Calculated properties

Cd2 In1 Na1 S4 in Cm, no. 8 by MACE-MPA-0 (machine-learned potential) → VRH shear modulus G 12.19 GPa, E_Hill 33.27 GPa, Poisson's ratio (Hill) 0.365, longitudinal sound velocity v_l (polycrystalline) 3.889 km/s, aggregate shear-wave velocity V_S 1.794 km/s, elastic-constant Debye temperature T_D 200.8 K
Co1 Ni2 Si4 Ti2 in P-3m1, no. 164 by MACE-MPA-0 (machine-learned potential) → VRH shear modulus G 40.26 GPa, E_Hill 111.0 GPa, elastic constant C11 225.8 GPa, elastic constant C12 112.5 GPa, elastic constant C13 116.3 GPa, elastic constant C33 222.6 GPa
Bi1 Rb1 S2 in R3m, no. 160 by GGA-PBEsol → VRH shear modulus G 21.66 GPa, E_Hill 55.18 GPa, elastic constant C11 69.75 GPa, elastic constant C12 27.27 GPa, elastic constant C13 24.54 GPa
Au1 In4 P2 in C2/m, no. 12 by SevenNet-0 (machine-learned potential) → VRH shear modulus G 14.53 GPa, E_Hill 39.73 GPa, Poisson's ratio (Hill) 0.367, longitudinal sound velocity v_l (polycrystalline) 3.158 km/s, aggregate shear-wave velocity V_S 1.446 km/s, elastic-constant Debye temperature T_D 167.0 K
Ta6Pt7 in R-3m by EAM (force field) → VRH shear modulus G 45.68 GPa, E_Hill 126.9 GPa, elastic constant C11 263.3 GPa, elastic constant C12 157.6 GPa, elastic constant C13 152.0 GPa, elastic constant C33 260.5 GPa
MgAl2Se2S2 in C2 by r²SCAN → VRH shear modulus G 22.42 GPa, E_Hill 57.68 GPa, Poisson's ratio (Hill) 0.286, longitudinal sound velocity v_l (polycrystalline) 4.967 km/s, aggregate shear-wave velocity V_S 2.718 km/s
C1 Mo1 N1 Zr1 in P3m1, no. 156 by PET-OMat-S (machine-learned potential) → VRH shear modulus G 119.1 GPa, E_Hill 309.8 GPa, elastic constant C11 426.3 GPa, elastic constant C12 147.0 GPa, elastic constant C13 152.3 GPa, elastic constant C33 596.8 GPa
In5As2Sb3 in R-3m by PET-OMAD-S (machine-learned potential) → VRH shear modulus G 18.65 GPa, E_Hill 50.38 GPa, elastic constant C11 85.12 GPa, elastic constant C12 35.00 GPa, elastic constant C13 47.82 GPa, elastic constant C33 73.98 GPa
Ca1 H1 Hg1 P1 in R-3m, no. 166 by r²SCAN → VRH shear modulus G 36.98 GPa, E_Hill 91.28 GPa, elastic constant C11 119.0 GPa, elastic constant C12 41.71 GPa, elastic constant C13 29.29 GPa
Be1 Mg5 Ni1 Se8 in Immm, no. 71 by GGA-PBEsol → VRH shear modulus G 32.40 GPa, E_Hill 81.50 GPa, Poisson's ratio (Hill) 0.258, longitudinal sound velocity v_l (polycrystalline) 4.671 km/s, aggregate shear-wave velocity V_S 2.668 km/s, elastic-constant Debye temperature T_D 325.4 K
Bi1 Cs1 Na2 Se4 in I-42m, no. 121 by PET-OMat-S (machine-learned potential) → VRH shear modulus G 6.43 GPa, E_Hill 16.94 GPa, elastic constant C11 32.22 GPa, elastic constant C12 15.18 GPa, elastic constant C13 9.47 GPa, elastic constant C33 16.63 GPa
Cd2Hg2SeTe3 in P3m1 by r²SCAN → VRH shear modulus G 12.98 GPa, E_Hill 35.29 GPa, elastic constant C11 59.53 GPa, elastic constant C12 35.97 GPa, elastic constant C13 28.30 GPa, elastic constant C33 72.06 GPa
lutetium oxyiodide in P4/nmm, no. 129 by r²SCAN+D3(BJ) → VRH shear modulus G 25.49 GPa, E_Hill 62.50 GPa, elastic constant C11 148.8 GPa, elastic constant C12 31.21 GPa, elastic constant C13 10.80 GPa
Al1 Nb2 Ta1 W4 in C2/m, no. 12 by PET-OMat-S (machine-learned potential) → VRH shear modulus G 81.88 GPa, E_Hill 218.9 GPa, Poisson's ratio (Hill) 0.337, longitudinal sound velocity v_l (polycrystalline) 4.879 km/s, aggregate shear-wave velocity V_S 2.422 km/s, elastic-constant Debye temperature T_D 316.0 K
Co1 Fe1 Ga1 V1 in P4_222, no. 93 by MACE-MPA-0 (machine-learned potential) → VRH shear modulus G 86.47 GPa, E_Hill 226.1 GPa, highest Γ-point phonon frequency of the simulation cell 286.3 cm^-1, energy relative to the F-43m ordering -28.90 meV/atom, Poisson's ratio (Hill) 0.307, longitudinal sound velocity v_l (polycrystalline) 6.132 km/s
Al4 As3 In2 Sb3 in P3m1, no. 156 by r²SCAN → VRH shear modulus G 32.40 GPa, E_Hill 82.04 GPa, elastic constant C11 106.2 GPa, elastic constant C12 35.83 GPa, elastic constant C13 31.04 GPa
Hf2 Sn1 V1 in P4/mmm, no. 123 by SevenNet-l3i5 (machine-learned potential) (remark: doubtful: it relaxed to a cell whose proportions differ from the given one's by over 8%) → VRH shear modulus G 17.37 GPa, E_Hill 49.33 GPa, elastic constant C11 152.5 GPa, elastic constant C12 106.4 GPa, elastic constant C13 96.35 GPa, elastic constant C33 93.94 GPa
Fe1 Ga1 Mn6 O2 in Fm-3m, no. 225 by PET-OMat-S (machine-learned potential) → VRH shear modulus G 35.43 GPa, E_Hill 90.14 GPa, elastic constant C11 101.7 GPa, elastic constant C12 47.98 GPa, elastic constant C44 42.67 GPa, Poisson's ratio (Hill) 0.272
ordered In0.75Ga0.25As0.5Sb0.5 in Pmm2, no. 25 by N12 → VRH shear modulus G 26.26 GPa, E_Hill 66.71 GPa, Poisson's ratio (Hill) 0.270, empirical-model Hv 3.965 GPa, longitudinal sound velocity v_l (polycrystalline) 3.854 km/s, aggregate shear-wave velocity V_S 2.163 km/s
ordered Mg0.25Zn0.75S0.25Se0.75 in P3m1, no. 156 by SG4 → VRH shear modulus G 22.30 GPa, E_Hill 59.82 GPa, elastic constant C11 95.45 GPa, elastic constant C12 49.02 GPa, elastic constant C13 40.29 GPa
ordered Si1.5Sn0.5C in P3m1, no. 156 by MACE-MPA-0 (machine-learned potential) → VRH shear modulus G 45.32 GPa, E_Hill 119.6 GPa, elastic constant C11 157.9 GPa, elastic constant C12 74.40 GPa, elastic constant C13 78.46 GPa, elastic constant C33 234.6 GPa
ordered ScTe0.5S0.5 in R3m, no. 160 by PET-OMat-S (machine-learned potential) → VRH shear modulus G 48.55 GPa, E_Hill 121.3 GPa, elastic constant C11 131.7 GPa, elastic constant C12 41.45 GPa, elastic constant C13 57.60 GPa, elastic constant C33 153.6 GPa
Pt2 Se8 Sn1 Ti1 in P2/m, no. 10 by rVV10 → VRH shear modulus G 19.28 GPa, E_Hill 49.86 GPa, Poisson's ratio (Hill) 0.293
Ag2 S3 Se1 Sn1 Sr1 in P2, no. 3 by SevenNet-0 (machine-learned potential) → VRH shear modulus G 9.78 GPa, E_Hill 26.21 GPa, highest Γ-point phonon frequency of the simulation cell 305.5 cm^-1, energy relative to the P1 ordering -0.897 meV/atom, Poisson's ratio (Hill) 0.340, longitudinal sound velocity v_l (polycrystalline) 2.882 km/s
Hf1 Mn2 V6 in C2/m, no. 12 by PET-OMat-S (machine-learned potential) → VRH shear modulus G 54.14 GPa, E_Hill 147.7 GPa, Poisson's ratio (Hill) 0.364, longitudinal sound velocity v_l (polycrystalline) 5.610 km/s, aggregate shear-wave velocity V_S 2.595 km/s, elastic-constant Debye temperature T_D 364.3 K
K1 O2 Ta1 in P6_3/mmc, no. 194 by SevenNet-0+D3(BJ) (machine-learned potential) → VRH shear modulus G 55.77 GPa, E_Hill 148.6 GPa, elastic constant C11 297.3 GPa, elastic constant C12 185.5 GPa, elastic constant C13 72.23 GPa, elastic constant C33 175.3 GPa
LiCuSnTe3 in P21/m by PET-OMAD-S (machine-learned potential) → VRH shear modulus G 14.91 GPa, E_Hill 38.66 GPa, Poisson's ratio (Hill) 0.297, longitudinal sound velocity v_l (polycrystalline) 2.909 km/s, aggregate shear-wave velocity V_S 1.564 km/s, elastic-constant Debye temperature T_D 175.5 K
C6 Hf1 Nb2 Ta6 in Immm, no. 71 by PET-MAD-S 1.6 (machine-learned potential) → VRH shear modulus G 108.5 GPa, E_Hill 278.4 GPa, Poisson's ratio (Hill) 0.282, longitudinal sound velocity v_l (polycrystalline) 5.285 km/s, aggregate shear-wave velocity V_S 2.910 km/s, elastic-constant Debye temperature T_D 409.1 K
ordered AlSe0.5S0.5 in P2/m, no. 10 by PET-MAD-S 1.6 (machine-learned potential) → VRH shear modulus G 18.83 GPa, E_Hill 48.02 GPa, Poisson's ratio (Hill) 0.275, longitudinal sound velocity v_l (polycrystalline) 4.670 km/s, aggregate shear-wave velocity V_S 2.602 km/s, elastic-constant Debye temperature T_D 296.5 K
MoAl3 in P63/mmc by MACE-MPA-0 (machine-learned potential) → VRH shear modulus G 26.18 GPa, E_Hill 74.72 GPa, elastic constant C11 246.0 GPa, elastic constant C12 226.6 GPa, elastic constant C13 90.73 GPa, elastic constant C33 256.6 GPa
Ba1 In2 O4 in R-3m, no. 166 by r²SCAN+D3(BJ) → VRH shear modulus G 27.17 GPa, E_Hill 74.73 GPa, elastic constant C11 111.4 GPa, elastic constant C12 78.15 GPa, elastic constant C13 89.24 GPa, elastic constant C33 205.6 GPa
EuPt4Ag in F-43m by PET-OMat-S (machine-learned potential) (remark: not the ground state) → VRH shear modulus G 50.75 GPa, E_Hill 136.2 GPa, elastic constant C11 196.0 GPa, elastic constant C12 116.5 GPa, elastic constant C44 59.75 GPa, Poisson's ratio (Hill) 0.341